Calculated properties

At the hybrid DFT (HSE06) level, a neutral Al vacancy in LaMn2Al2C [P4/mmm] (24-atom cell, from the pure elements) (remark: doubtful: it includes the strain energy of another functional's geometry) shows an energy of formation of 0.8 eV.

According to MACE-MPA-0 (machine-learned potential), a neutral Ca vacancy in Ca<sub>3</sub>SiO<sub>5</sub> [P6<sub>3</sub>mc] (36-atom cell, μ<sub>i</sub> = μ<sub>i</sub>(pure element)) has an energy of formation of 7.0 eV.

According to r²SCAN+D3(BJ), a neutral In vacancy (site 1 of 4) in In4AlP4Sb [Cm] (30-atom cell, from the pure elements) (remark: doubtful: it includes the strain energy of another functional's geometry) has an energy of formation of 4.4 eV.

At the DFT (r2SCAN) level, a neutral Te vacancy (next to 2 Hg and 2 Zn) in HgZnSeTe [Pm] (24-atom cell, from the pure elements) shows an energy of formation of 1.7 eV.

At the SevenNet-0+D3(BJ) (machine-learned potential) level, a neutral O vacancy (site 1 of 3) in Sr<sub>2</sub>CuP<sub>2</sub>O<sub>8</sub> [C2/m] (26-atom cell, μ<sub>i</sub> = μ<sub>i</sub>(pure element)) (remark: not the ground state) shows an energy of formation of 4.6 eV.

At the DFT (r2SCAN) level, a neutral Si vacancy (next to 2 Ge and 2 Si) in ordered Si<sub>0.5</sub>Ge<sub>0.5</sub> [R3] (Si-rich environment, 32 atoms per supercell) shows an energy of formation of 1.7 eV.

At the r²SCAN+rVV10 level, a neutral Sb vacancy in Ga<sub>6</sub>P<sub>5</sub>Sb [P3m1] (48-atom cell, μ<sub>i</sub> = μ<sub>i</sub>(pure element)) (remark: doubtful) shows an energy of formation of 1.7 eV.

At the DFT (r2SCAN) level, a neutral Pt interstitial in BaPtAl<sub>6</sub> [P4/mmm] (32-atom cell, μ<sub>i</sub> = μ<sub>i</sub>(pure element)) shows an energy of formation of -0.8 eV.

At the DFT (r2SCAN) level, a neutral S vacancy (3-fold site) in Sr2SiS4 [Ama2] (28-atom cell, from the pure elements) shows an energy of formation of 3.3 eV.

At the hybrid DFT (HSE06) level, a neutral Ca vacancy (4-fold site) in Ca<sub>3</sub>Pd<sub>2</sub> [R-3] (Ca-rich environment, 30 atoms per supercell) (remark: doubtful: it includes the strain energy of another functional's geometry) shows an energy of formation of 2.1 eV.

At the SevenNet-0 (machine-learned potential) level, a neutral O vacancy (site 2 of 4) in BaPbTi<sub>2</sub>O<sub>6</sub> [Amm2] (30-atom cell, μ<sub>i</sub> = μ<sub>i</sub>(pure element)) (remark: doubtful: it relaxed to a cell whose proportions differ from the given one's by over 8%) shows an energy of formation of 4.9 eV.

According to MACE-MPA-0 (machine-learned potential), neutral H in an interstitial position in Zr<sub>2</sub>NbSi<sub>2</sub> [P4/mbm] (30-atom cell, μ<sub>i</sub> = μ<sub>i</sub>(pure element)) has an energy of formation of -0.7 eV.

At the hybrid DFT (HSE06) level, a neutral Ta interstitial in Sr2TaO4 [I4/mmm] (35-atom cell, from the pure elements) (remark: doubtful: it includes the strain energy of another functional's geometry) shows an energy of formation of 5.9 eV.

According to r²SCAN+rVV10, a neutral Al vacancy (10-fold site) in CaFe<sub>4</sub>Al<sub>8</sub> [I4/mmm] (26-atom cell, μ<sub>i</sub> = μ<sub>i</sub>(pure element)) (remark: doubtful: it includes the strain energy of another functional's geometry) has an energy of formation of 2.6 eV.

At the BLYP level, a neutral Sr vacancy in Sr<sub>4</sub>TaTi<sub>3</sub>O<sub>12</sub> [Im-3m] (40-atom cell, μ<sub>i</sub> = μ<sub>i</sub>(pure element)) (remark: doubtful: it includes the strain energy of another functional's geometry) shows an energy of formation of 3.1 eV.

According to hybrid DFT (HSE06), neutral antisite Zn on the Cd sublattice in ordered Cd<sub>0.25</sub>Zn<sub>0.75</sub>Te [P1] (32-atom cell, μ<sub>i</sub> = μ<sub>i</sub>(pure element)) (remark: doubtful: it includes the strain energy of another functional's geometry) has an energy of formation of -0.1 eV.

According to DFT (r2SCAN), neutral antisite W on the Al sublattice (site 2 of 4) in WMoPtAl<sub>9</sub> [P312] (36-atom cell, μ<sub>i</sub> = μ<sub>i</sub>(pure element)) has an energy of formation of 1.1 eV.

According to r²SCAN+SOC, a neutral Cd interstitial in Pb4CdSTe4 [P-1] (30-atom cell, from the pure elements) (remark: doubtful: it includes the strain energy of another functional's geometry) has an energy of formation of 1.4 eV.

At the hybrid DFT (HSE06) level, a neutral Ge interstitial in Ge7Si [Pm] (64-atom cell, Ge-rich) (remark: doubtful: it includes the strain energy of another functional's geometry) shows an energy of formation of 3.9 eV.

According to WC, a neutral Sn vacancy in La3Rh2PtSn3 [P31m] (27-atom cell, from the pure elements) (remark: doubtful: it includes the strain energy of another functional's geometry) has an energy of formation of 2.6 eV.

According to DFT-LDA, a neutral Cu interstitial in Cd2HgSe3 [Cm] (30-atom cell, from the pure elements) (remark: doubtful: it includes the strain energy of another functional's geometry) has an energy of formation of 1.2 eV.

At the PET-OMat-S (machine-learned potential) level, a neutral Si vacancy (next to 4 Ge) in SnSi<sub>4</sub>CGe<sub>4</sub> [I-4m2] (50-atom cell, μ<sub>i</sub> = μ<sub>i</sub>(pure element)) shows an energy of formation of 0.1 eV.

At the r²SCAN+rVV10 level, neutral F in an interstitial position in WTi<sub>3</sub>O<sub>8</sub> [Pmm2] (24-atom cell, μ<sub>i</sub> = μ<sub>i</sub>(pure element)) (remark: doubtful: it includes the strain energy of another functional's geometry) shows an energy of formation of -3.9 eV.

According to MACE-MPA-0 (machine-learned potential), a neutral O vacancy (4-fold site) in Ca2PtO4 [Cmmm] (28-atom cell, from the pure elements) has an energy of formation of 3.2 eV.

At the MACE-MPA-0+D3(BJ) (machine-learned potential) level, a neutral Se vacancy (next to 1 Ti and 2 Zr) in Zr<sub>2</sub>TiSn<sub>2</sub>Se<sub>10</sub> [C2/m] (30-atom cell, μ<sub>i</sub> = μ<sub>i</sub>(pure element)) shows an energy of formation of 2.2 eV.

According to OFR2, neutral antisite Fe on the Al sublattice in FeAlSi [I4mm] (27-atom cell, μ<sub>i</sub> = μ<sub>i</sub>(pure element)) (remark: doubtful: it includes the strain energy of another functional's geometry) has an energy of formation of 0.3 eV.

At the DFT (PBEsol) level, a neutral In vacancy (next to 1 Au, 1 Cu and 6 Sn) in AuCuInSn<sub>3</sub> [P3m1] (36-atom cell, μ<sub>i</sub> = μ<sub>i</sub>(pure element)) shows an energy of formation of 0.3 eV.

According to PBEsol+D3(BJ), a neutral Al interstitial in In<sub>3</sub>AlPAs<sub>3</sub> [Pm] (32-atom cell, μ<sub>i</sub> = μ<sub>i</sub>(pure element)) (remark: doubtful: it includes the strain energy of another functional's geometry) has an energy of formation of 2.7 eV.

At the DFT (PBEsol) level, a neutral F interstitial in LiVF<sub>4</sub> [Cmmm] (24-atom cell, μ<sub>i</sub> = μ<sub>i</sub>(pure element)) shows an energy of formation of -1.6 eV.

At the DFT (r2SCAN) level, a neutral Pb vacancy (next to 5 S) in Pb<sub>6</sub>S<sub>4</sub>SeTe [Cm] (36-atom cell, μ<sub>i</sub> = μ<sub>i</sub>(pure element)) (remark: doubtful: it includes the strain energy of another functional's geometry) shows an energy of formation of 2.8 eV.

At the PET-OMat-S (machine-learned potential) level, a neutral Sn interstitial in Mg6CoSn2 [P-62m] (27-atom cell, from the pure elements) shows an energy of formation of 1.1 eV.

According to hybrid DFT (HSE06), a neutral Ag vacancy in AgCuPS<sub>4</sub> [I-4] (35-atom cell, μ<sub>i</sub> = μ<sub>i</sub>(pure element)) (remark: doubtful: it includes the strain energy of another functional's geometry) has an energy of formation of 1.6 eV.